Calculated properties

We ran r2SCAN meta-GGA on interstitial O at the metastable form of the coincidence interface of IrAl(110) with O-terminated α-quartz SiO2(0001) (one solute atom per 1.27 nm², matched at 10:6 surface cells, rotated by 0°, SiO2 strained by 1.4% and -0.6%) (remark: not checked against measurements; an idealized interface, with no sites tried inside the SiO2; the partner has distorted; the clean interface may be only metastable; the host has moments that may be an artifact; the conductor would break within itself first; the fracture surfaces are metastable; the bare oxygen-rich face may have a lower form) and found that its free-surface segregation energy from an interstitial site in bulk IrAl (negative if bound) (solute on the IrAl fracture surface) is -5.91 eV.